Compound  Space group  Functional  Magnetic moment [μB per atom]
K2I4O11  P1  hybrid DFT (HSE06)  0.00
rutile-type tantalum dioxide  -  r²SCAN+rVV10  0.00
K5CaCu5O6  C2/m  r²SCAN+U  0.00
LiFe2V3O8  P4332  r²SCAN+U  0.29
AlSiCN  R3m  hybrid DFT (HSE06)  0.00
Ga4As3P  P-43m  DFT (r2SCAN)  0.00
AgNi2PdO4  C2/m  DFT (r2SCAN)  0.00
Ge4NbWN8  Pmma  DFT (r2SCAN)  0.00